DFT results

Within PET-MAD-S 1.6 (machine-learned potential), the (11-20) surface of Pb4SnTe5 in R-3m (9.1 Å film) is found to have a surface energy per unit area of 0.26 J/m².

A sheet of W2MoS3Se3 in Cm (2 layers) was studied in PBE+D3(BJ) (remark: doubtful), where its IP equals 5.36 eV.

Within GGA-PBEsol, CNNbTa(11-20) surface in R3m (7.8 Å film) is found to have an avg. NN distance r_NN of 2.092 Å, a geometric slab thickness excluding atomic radii of 6.327 Å and a closest atom–atom distance of 2.055 Å.

Within GGA-PBEsol, the point defect F_{O} (next to 4 Be) in Be3CuO4 in Amm2 (1 in 16) (remark: doubtful) is found to have an electronic density of states near the Fermi level (within about 0.4 eV) of 0.343 states/eV per atom.

The point defect Cd_{In} in InTe in P6_3/mmc (under -1.2% of biaxial strain in the (0001) plane, 1 in 16) was studied in vdW-DF-cx (remark: doubtful: the moment doesn't fit the electron count, so bands are partly filled on this k-mesh), where its theoretical E_LUMO − E_HOMO equals 0.000 eV.

Cd4O2S2SbY in P4/mmm was studied in GGA-PBE, where its volume equals 21.8 Å3/atom.

Al3InP4 in I-42m was studied in HSE06@PBE, where its theoretical band gap E_g equals 2.37 eV.

Al4GaSb5(11-20) surface in R3m (8.7 Å film) was studied in LDA, where its electron affinity (EA) equals 4.18 eV.

Within GGA-PBE, the (11-20) surface of PbSnSSe in R3m (8.5 Å film) is found to have an electron affinity (EA) of 3.48 eV.

Within LDA, an ultrathin sheet of Cl2NbS2 in C2/m (2 layers) is found to have an IP of 5.73 eV.

Within GGA-PBEsol, the (10-11) surface of GeSb2Te4 in R-3m (7.3 Å film) is found to have a work function Φ of 4.57 eV.

An ultrathin sheet of Br6GeMg in R3 (1 layer) was studied in LDA, where its IP equals 7.27 eV.